DFT results

crystal  system  theory  remark  result
Cl replacing Co at the coincident-site interface formed by Si-terminated CoSi₂(111) and Ta-terminated WC-type TaN(0001)  substituting on the most compressed Co site, one solute atom per 0.86 nm², matched at 7:12 surface cells, rotated by 10.9°, TaN strained by -2.2% and -2.2%  r2SCAN  not checked against measurements; an idealized interface, with no sites tried inside the TaN  segregation energy from substitutional solution in the CoSi₂ bulk (negative when the solute is bound) 0.75 eV
W substituting for Si at the Σ5 (310)[001] symmetric tilt grain boundary in fluorite CoSi2  substituting for Si 1.8 Å from the boundary plane, one solute atom per 0.89 nm²  r2SCAN  not checked against measurements  segregation energy from substitutional solution in the CoSi₂ bulk (negative when the solute is bound) -0.52 eV
CoSi₂(111) (Si-terminated)/Ru(0001) CSL interface with S in place of Co  one solute atom per 0.86 nm², matched at 7:13 surface cells, rotated by 5.2°, Ru strained by 2% and 2%  r2SCAN  not checked against measurements; an idealized interface, with no sites tried inside the Ru  lowest segregation energy, referenced to a substitutional site in bulk CoSi₂ (negative values favour segregation) -0.30 eV
Ru substituting for Si at the coincidence interface of Si-terminated CoSi2(111) with Ti(0001)  substituting for Si 0.9 Å from the interface plane, one solute atom per 0.86 nm², matched at 7:12 surface cells, rotated by 10.9°, Ti strained by -2.2% and -2.2%  r2SCAN  not checked against measurements; an idealized interface, with no sites tried inside the Ti; the partner has distorted; a lower, rearranged form isn't counted; the host has moments that may be an artifact; the interface was relaxed in a higher electronic state  segregation energy from substitutional solution in the CoSi₂ bulk (negative when the solute is bound) 0.39 eV
P replacing Si at the CoSi₂(111)/w-AlN(0001̄) coincidence interface (Si-terminated CoSi₂, N-terminated AlN)  substituting on the most open Si site, one solute atom per 1.10 nm², matched at 9:13 surface cells, rotated by 13.9°, AlN strained by 0.7% and 0.7%  r2SCAN  not checked against measurements; an idealized interface, with no sites tried inside the AlN  segregation energy from substitutional solution in the CoSi₂ bulk (negative when the solute is bound) -0.06 eV